Calculated properties

SevenNet-0 (machine-learned potential) run on ordered Si₀.₅Ge₀.₅ in R3m, #160, Al_Si (next to 1 Ge and 3 Si), biaxially strained by +0.5% in the (0001) plane ({111} in cubic notation), substituted fraction 1/16 finished: substitution energy = 0.3 eV